Calculated properties

Q: What does SCAN give for SrCaSn2O6 (space group Fm-3m)?
A: The heat of formation is -2.45 eV per atom.

Q: What does PBE give for Ca2TiRuO6 (space group I4/m)?
A: The heat of formation is -2.46 eV per atom.

Task: estimate the PBEsol result for HfSe4V (space group Cmmm).
Answer: heat of formation -0.82 eV per atom

Task: estimate the LDA result for AgCu2In (space group P4/mmm).
Answer: heat of formation 0.01 eV per atom

Task: estimate the SevenNet-0 (machine-learned potential) result for Al2BiLaO6 (space group R32).
Answer: heat of formation -2.71 eV per atom

Task: estimate the PBEsol result for InO3Sc (space group R-3c).
Answer: heat of formation -2.51 eV per atom

Q: What does LDA give for Li2AuAgSn2 (space group P-6m2)?
A: The heat of formation is -0.39 eV per atom.

Task: estimate the r2SCAN result for ordered ZnSe0.8Te0.2 (space group I-4m2).
Answer: heat of formation -0.78 eV per atom

Q: What does PBEsol give for CoGePt5Si2 (space group Amm2)?
A: The heat of formation is -0.53 eV per atom.

Q: What does PBE give for C3HfMoTa (space group C2/c)?
A: The heat of formation is -0.53 eV per atom.

Q: What does PBEsol give for C4CrMoW2 (space group Cm)?
A: The heat of formation is -0.16 eV per atom.

Task: estimate the MACE-MPA-0 (machine-learned potential) result for HfN6Ru5 (space group P-6m2) (remark: doubtful: it relaxed to a cell whose proportions differ from the given one's by over 8%).
Answer: heat of formation 0.23 eV per atom

Q: What does PBE give for C2MoSi (space group R3m)?
A: The heat of formation is 0.25 eV per atom.

Task: estimate the LDA result for ordered SnS1.25Se0.75 (space group R3m).
Answer: heat of formation -0.42 eV per atom

Task: estimate the PBEsol result for ordered InP0.5As0.5 (space group R3m).
Answer: heat of formation -0.21 eV per atom

Task: estimate the PBEsol result for N2TaV (space group P-6m2).
Answer: heat of formation -1.32 eV per atom

Task: estimate the PBEsol result for CN4Ta2V3 (space group Amm2).
Answer: heat of formation -1.06 eV per atom

Q: What does SevenNet-0 (machine-learned potential) give for BaPbHf2O6 (space group Pmm2)?
A: The heat of formation is -3.01 eV per atom.

Q: What does PBE give for Al2C3Ti5 (space group R-3m) (remark: doubtful: it includes the strain energy of another functional's geometry)?
A: The heat of formation is -0.79 eV per atom.

Task: estimate the PET-OMAD-S (machine-learned potential) result for Sn2N2S (space group P63/mmc).
Answer: heat of formation 0.11 eV per atom

Task: estimate the r2SCAN result for As3Ga2In2N (space group R3m) (remark: doubtful: it includes the strain energy of another functional's geometry).
Answer: heat of formation -0.25 eV per atom

Task: estimate the PBE+U result for KV4O9 (space group Pmn21).
Answer: heat of formation -2.43 eV per atom

Task: estimate the r2SCAN result for HfMoN2 (space group P-6) (remark: doubtful: it includes the strain energy of another functional's geometry).
Answer: heat of formation -1.32 eV per atom

Q: What does PBE give for ScAgTi2O6 (space group I-42m) (remark: doubtful: it includes the strain energy of another functional's geometry)?
A: The heat of formation is -2.52 eV per atom.

Q: What does PBEsol give for Li2NbO6Sb (space group R3)?
A: The heat of formation is -2.17 eV per atom.

Q: What does PBE give for Al2CoRu (space group P4/mmm)?
A: The heat of formation is -0.60 eV per atom.

Task: estimate the PBE result for C2Mn13Ni4Sm2 (space group C2/m).
Answer: heat of formation -0.06 eV per atom

Task: estimate the PBEsol result for half-Heusler TiNiSn (space group F-43m).
Answer: heat of formation -0.60 eV per atom

Q: What does LDA give for ordered Sn0.75Si0.25Se2 (space group C2/m)?
A: The heat of formation is -0.19 eV per atom.

Q: What does MACE-MPA-0 (machine-learned potential) give for KLaHf2O6 (space group C2/m)?
A: The heat of formation is -3.36 eV per atom.

Q: What does BLYP+D3 give for Bi4LaMg4Na (space group P2/m)?
A: The heat of formation is -0.62 eV per atom.

Q: What does PBE give for ordered PdGe0.5Si0.5 (space group P21/m)?
A: The heat of formation is -0.49 eV per atom.